| Formula | Space group | Functional | Result | measured |
|---|---|---|---|---|
| Nb$_{4}$C$_{2}$AsS | P-6m2 | r2SCAN | mean Bader charge on niobium atoms 1.54 e; mean Bader charge on carbon atoms -1.87 e; mean Bader charge on arsenic atoms -1.13 e; mean Bader charge on sulfur atoms -1.26 e | - |
| Ga$_{2}$Pd$_{4}$La$_{3}$ | C2/m | r2SCAN | principal EFG component V$_{zz}$ at the Ga site 6.28 ×10²¹ V/m²; EFG asymmetry (Ga) 0.43; size of the Ga NMR quadrupolar coupling C$_{Q}$ 26.0 MHz; Ga NQR frequency ν$_{NQR}$ (highest line) 13.4 MHz | - |
| TiNiY$_{2}$O$_{6}$ | P2$_{1}$/c | r2SCAN+U | hole mass 25° off the bc-plane normal 6.5 mₑ; m$_{h}$* (∥ b) 12 mₑ; hole effective mass along a direction 5° from [10−1] 34 mₑ | - |
| EuHf(PO4)2 | C2/m | r2SCAN | J$_{s}$ 0.49 T | - |
| BiPb$_{2}$SbO$_{8}$ | Cmmm | r2SCAN shifted to the HSE06 gap | refractive index in the long-wavelength limit 2.69; electronic contribution to the dielectric constant 7.23; refractive index at 589 nm 2.11; optical anisotropy Δn in the long-wavelength limit 0.631; optical birefringence at 589 nm 1.958; photon energy at which the direct absorption coefficient reaches 1 μm⁻¹ 1.44 eV | - |
| Cs2Cd2S3 | C2/m | r2SCAN+rVV10 | nearest-neighbour bond length d(Cd–S) 2.46 Å; nearest-neighbour bond length d(Cs–S) 3.37 Å | - |
| IrNi$_{2}$Ti | P4/mmm | r2SCAN | Curie point temperature 173 K; mean-field estimate of the ordering temperature 198 K; Weiss constant θ 198 K; magnon band width 524 meV | - |
| PdTh$_{6}$Sb$_{2}$ | P-62m | r2SCAN+rVV10 | hyperbolic bandwidth 0.00 eV; average interband ε₂ between 800 and 2500 nm 65 | - |
| InAg$_{2}$La$_{2}$ | Cmmm | r2SCAN | mean Bader charge on lanthanum atoms 1.33 e; mean Bader charge on silver atoms -0.82 e; mean Bader charge on indium atoms -1.01 e | - |
| PdCaCl$_{6}$ | P-31c | r2SCAN+rVV10 | mean Bader charge on calcium atoms 1.59 e; mean Bader charge on palladium atoms 1.04 e; mean Bader charge on chlorine atoms -0.44 e | - |
| Ta$_{3}$LaSr$_{3}$O$_{12}$ | R3m | r2SCAN + SOC | spin splitting of the valence band 0.00 meV; conduction-band spin splitting 0.00 meV; spin-splitting coefficient α for conduction electrons 0.09 eV Å | - |
| K$_{2}$W$_{3}$O$_{12}$Te | P2$_{1}$/c | r2SCAN | mean Bader charge on potassium atoms 0.90 e; mean Bader charge on tungsten atoms 3.13 e; mean Bader charge on tellurium atoms 2.42 e; mean Bader charge on oxygen atoms -1.14 e | - |
| VNCl$_{4}$ | P-1 | r2SCAN+U+rVV10 | elastic constant C$_{44}$ 3.9 GPa; elastic constant C$_{55}$ 15.9 GPa; elastic constant C$_{66}$ 7.3 GPa; elastic constant C$_{14}$ -3.7 GPa; elastic constant C$_{15}$ 1.7 GPa; elastic constant C$_{16}$ 0.6 GPa | - |
| Ni$_{3}$Ba | P6$_{3}$/mmc | r2SCAN | CIELAB lightness 78; a* value 1; yellowness (b*) 5; C* 5 | - |
| SrMgF4 | I41/a | r2SCAN | ΔE$_{hull}$ 65 meV per atom; atomisation energy per atom 5.14 eV atom⁻¹; crystal density 3.68 g/cm3 | SrMgF4 (Cmcm): density = 3.9 g/cm³ (X-ray density, X-ray powder diffraction) |
| Ir$_{6}$CrMo | P-6m2 | r2SCAN | g(E$_{F}$) 0.62 per eV per atom | - |
| PdNiCo$_{14}$ | Amm2 | r2SCAN | smallest cobalt–cobalt separation d$_{min}$ 2.44 Å; nearest-neighbour bond length d(Co–Ni) 2.48 Å; nearest-neighbour bond length d(Ni–Pd) 2.49 Å | - |
| PdNiScSi$_{3}$ | I4/mmm | r2SCAN | resistivity–mean free path product along the worst axis 74.4 ×10⁻¹⁶ Ω m² | - |
| SnY$_{4}$PSe$_{2}$ | P2/m | r2SCAN+rVV10 | N(E$_{F}$) including spin-orbit coupling 0.26 per eV per atom | - |
| Mn$_{2}$NiS$_{4}$ | Fd-3m | r2SCAN | local magnetic moment on Ni -1.00 μ_B; local magnetic moment on Mn 3.57 μ_B; local magnetic moment on S -0.12 μ_B | - |
| TiRhAu | Cmcm | r2SCAN | mean Bader charge on titanium atoms 1.53 e; mean Bader charge on rhodium atoms -0.63 e; mean Bader charge on gold atoms -0.90 e | - |
| Cr$_{2}$ScCaO$_{8}$ | I-4m2 | r2SCAN+U | relative change in magnetic moment per unit volumetric strain, (dM/M)/(dV/V) 0.32; B 125 GPa | - |
| zinc selenate | Pnma | r2SCAN | elastic constant C$_{44}$ 28.9 GPa; elastic constant C$_{55}$ 34.1 GPa; elastic constant C$_{66}$ 35.5 GPa | - |
| Ag$_{2}$MgY | Fm-3m | r2SCAN | bare Drude plasma energy 5.40 eV; lowest plasmon energy 11.61 eV; −Re(ε)/Im(ε) at a wavelength of 633 nm 1.5; solar absorptance α$_{s}$ (opaque) 31 %; visible light transmittance of a 10 nm film 57 %; average interband ε₂ between 800 and 2500 nm 25 | - |